Simulation summary

gas-phase reaction As(SiH3)3 → As(SiH3)2 + SiH3; CCSD(T)//PBE0-D3(BJ); BDE at 298 K: 283.0 kJ/mol